Simulation summary

| compound | symmetry | system | functional | remark | result |
|---|---|---|---|---|---|
| the gas-phase dissociative electron attachment e⁻ + ZnMe(OPh) → Zn(OPh)⁻ + CH3 | - | - | r2SCAN-D4//ωB97X-D3(BJ) | not checked against measurements | thermochemical onset at 0 K 0.82 eV |
| a Si dangling bond (backed by one Ge, one O and one Si) near the interface of HfO2/SiO2 on Si0.75Ge0.25(001) strained to Si | - | 0.6 Å into the Si0.75Ge0.25 from interface 1, the upper (001) face of Si0.75Ge0.25 against SiO2, total charge 0, reaction: Si• + HF → Si-F + H | r2SCAN+rVV10 | one path at one site in one model; the released atom ends up bonded, not free; not checked against measurements | E_TS relative to neutral DB + HF(g) 0.57 eV; final-state energy relative to the isolated neutral dangling bond and gas-phase HF -1.25 eV; energy of the separated products relative to the separated reactants -0.21 eV |
| SiO2 on the polar faces of Al0.25Ga0.75N | - | N atom (bonded to 2 Al at 1.90 to 1.92 Å and 2 Ga at 1.98 to 2.00 Å; 3.2 Å into the Al0.25Ga0.75N from the interface at the N face (000-1) of Al0.25Ga0.75N) in a stack | HSE06 | one small model of the interface | ground-state intrinsic atomic orbital charge q_IAO of N -0.95 e |
| bixbyite indium oxide | - | fluorine replacing oxygen (F_O), defect charge of +1 | r2SCAN | - | atoms-in-molecules (AIM) charge of one indium atom 2.2 Å from the defect's center 1.94 e; atoms-in-molecules (AIM) charge of one indium atom 2.3 Å from the defect's center 1.95 e; q_Bader(In) averaged over 2 atoms 2.4 Å from the defect center 1.94 e; q_Bader(O) averaged over 5 atoms 2.8 Å from the defect center -1.28 e; q_Bader(O) averaged over 2 atoms 3.2 Å from the defect center -1.28 e; q_Bader(O) averaged over 2 atoms 3.3 Å from the defect center -1.28 e |
| cubic zinc-blende GaN with 16.7% of the cations substituted by Be and 16.7% by Sn | - | fully relaxed, single Ga₃₂Be₈Sn₈N₄₈ SQS | LDA | not checked against measurements | a-axis lattice constant 4.447 Å |
| interstitial F at the metastable form of the coincidence interface of C54 TiSi2(001) with N-terminated wurtzite AlN(000-1) | - | one solute atom per 0.79 nm², matched at 4:9 surface cells, rotated by 0.1°, AlN strained by 2.5% and 1.9%, with a the shortest axis and c the longest | PBEsol | the same calculation in r2SCAN missed its lab check; an idealized interface, with no sites tried inside the AlN; the clean interface may be only metastable; a lower, rearranged form on a fracture surface isn't counted; the conductor would break within itself first; includes a transfer of charge that parted faces wouldn't have | effect of solute on work of separation, per solute atom, Rice-Wang (positive = cohesion-enhancing, negative = embrittling), AlN-side fracture surface carrying the solute 1.59 eV |
| copper | Fm3̄m | A-type step on the (111) surface, unreconstructed, monatomic step, from vicinal (557), terrace width 12.4 Å | LDA on rescaled PBEsol geometries | such dipoles came out smaller than the few measured ones | step dipole moment per repeat unit (positive when it reduces the work function) 0.122 D |
| addition channel of the gas-phase MoO₂I₂ + SiH₄ reaction leading to MoO(SiH₃)(OH)I₂ | - | - | ωB97X-D3(BJ) | - | Hirshfeld charge on Mo in the product 0.65 e |
| dipolar dissociation (DD) channel e⁻ + BaI₂ → I⁻ + [BaI]⁺ + e⁻ (gas phase) | - | - | B2GP-PLYP-D3(BJ)//ωB97X-D3(BJ) | not checked against measurements | thermochemical onset at 0 K 5.77 eV |
| SiO₂ (amorphous, surface OH: 4.1 nm⁻²) | - | loss peak (mostly the antisymmetric deformation of CH3 bonded to N) in the infrared difference spectrum (after less before, reacting groups only, field normal to the surface, 20 cm-1 line width) of the step O-H* + O-SiMe2(NMe2)* → (O)2SiMe2* + HNMe2 (earlier: SiMe2(NMe2)2 binds at O-H and loses NMe2 as HNMe2), A_cell = 1.5 nm² | r2SCAN+rVV10 | such values missed their lab check in r2SCAN+rVV10; one small patch, and a learned potential made the glass; the product may have lower forms | harmonic vibrational frequency 1490 1/cm |
| bare W(110) slab | - | (tert-butylimido)tris(dimethylamido)tantalum adsorbed on a full inhibitor layer of (dimethylamino)trimethylsilane (bound by SiMe3(NMe2) → SiC5H14N* + ½ H2; 2.0 per nm²), less one molecule per cell,, slab cell with a surface area of 1.48 nm² | r2SCAN+rVV10 | - | shortest distance from the molecule's N to the surface's W 2.06 Å; shortest distance from the molecule's Ta to the surface's W 2.72 Å; precursor Ta height above the top non-hydrogen atom of the undisturbed layer -2.2 Å; adsorbate net charge from Bader analysis -0.88 e |
| the reaction SiF4* → SiF3* + F* on Mo(110) precovered with 14.3 Si per nm² | - | 1.12 nm² cell | harmonic transition-state theory on RPBE//rev-vdW-DF2 | - | 200 °C forward rate constant, log10(k/s⁻¹) -1.7; 300 °C forward rate constant, log10(k/s⁻¹) 0.6; 400 °C forward rate constant, log10(k/s⁻¹) 2.2; 300 °C reverse rate constant per site at unit coverages, log10(k/s⁻¹) 2.4; log10 of the reaction probability per gas-surface collision at 300 °C -15.3 |